First-principles data

| crystal | space group | case | theory | remark | result |
|---|---|---|---|---|---|
| W3TaS8 | Imm2 | As-on-S substitution (AsS) (site 4 of 4), 1/16 substitution | rev-vdW-DF2 | doubtful: it includes the strain energy of another functional's geometry | substitutional energy 2.43 eV |
| Bi2MgBaO5 | Immm | - | DFT-PBEsol | - | effective mass of electrons 0.33 m_0 |
| W5S7Se3 | - | sheet | hybrid DFT (HSE06) | doubtful | electron affinity (EA) 3.41 eV |
| AlPtCoMn | F-43m | (110) surface, 4.2 Å thick layer | DFT (r2SCAN) | - | DOS within ~0.2 eV of E_F 0.551 states/eV per atom; largest on-site spin moment 4.054 μB |
| La6In2NO | Fm-3m | - | DFT (r2SCAN) | - | DOS within ~0.4 eV of E_F 0.523 states/eV per atom |
| Al6Ni2Au3PtZr4Hf2 | Cm | - | hybrid DFT (HSE06) | - | formation energy per atom -0.78 eV atom⁻¹ |
| NiPdTaTe3 | P21/m | freestanding sheet, thickness of 2 layers | DFT (r2SCAN) | - | calculated electronic band gap 0.00 eV |
| NaCsPH | P3m1 | Ge-on-P substitution (GeP), 11.1% Ge substitution | AM05 | - | net μ_spin per cell 1 μB; largest on-site spin moment 0.546 μB |
| In2Sc2S | R-3m | - | hybrid DFT (HSE06) | - | calculated electronic band gap 0.00 eV |
| γ-MoC | P-6m2 | Ru substituting for Mo, 1 in 18 | PBEsol+DMFT | - | max. long-lived d moment (PM state) 0.099 μB; largest instantaneous d-shell magnetic moment 1.707 μB |
| TaFePt2 | I4/mmm | (100) surface, 7.7 Å film | v2-sregTM | - | calculated electronic band gap 0.00 eV |
| Rh5HfY4 | P4/mmm | (110) surface, 4.7 Å thick layer | DFT-PBEsol | - | surface formation energy 1.34 J/m^2 |
| Sn2GaInAg8Sb4 | Fmm2 | - | DFT (r2SCAN) | doubtful: it includes the strain energy of another functional's geometry | formation energy referenced to the Pmm2 phases of Ag4InSnSb2 and Ag4GaSnSb2 10.27 meV per atom |
| InGa2Te4 | I-4 | neutral Ga vacancy, 35-atom cell, from the pure elements | AM05 | doubtful: it includes the strain energy of another functional's geometry | defect formation enthalpy ΔH_f -1.02 eV |
| PtSr2H4 | I4/mmm | Ag-on-Pt substitution (AgPt), 1/5 substitution | DFT (r2SCAN) | - | substitutional energy 1.78 eV |
| Ni2BaSi | P63/mmc | neutral Ni vacancy (VNi), 32-atom simulation cell | DFT (r2SCAN) | - | average nearest-neighbor outward relaxation at the defect site 0.005 Å; largest atomic shift in the host crystal 0.170 Å |
| Ni3PtO6 | R3 | - | DFT (r2SCAN) | - | calculated largest spacing between adjacent energy levels near the Fermi level 0.564 eV; calculated HOMO-LUMO energy gap ΔE_HL 0.564 eV |
| Ga4In4As3Sb5 | Pmm2 | neutral As vacancy (VAs) (site 2 of 3), 32-atom simulation cell | DFT (r2SCAN) | - | average nearest-neighbor outward relaxation at the defect site -0.245 Å; largest atomic shift in the host crystal 0.574 Å |
| PtTaGe | P21/m | - | SOGGA | - | mean atomic volume 15.7 Å³ per atom |
| SnTa2HfSe8 | P2/m | freestanding sheet, thickness of 2 layers | MS1 | - | DOS within ~0.2 eV of E_F 0.211 states/eV per atom |
| Cd4TeS2Se | Cm | - | Stillinger-Weber (force field) | - | incompressibility 54 GPa |
| NiLa2 | C2/m | - | DFT (r2SCAN) | doubtful: it relaxed to a cell whose proportions differ from the given one's by over 8% | incompressibility 30 GPa |
| Bi3Hf4Sc4As | I4mm | - | hybrid DFT (HSE06) | doubtful: it includes the strain energy of another functional's geometry | formation energy referenced to the P4/nmm phases of ScHfBi and ScHfAs 29.40 meV per atom |
| CuMgP | P63mc | (11-20) surface, 5.9 Å thick layer | DFT-PBEsol | doubtful: the cells may differ in a second way, such as a distortion that only some of them made, so their differences needn't come from the stated change | surface formation energy 1.00 J/m^2 |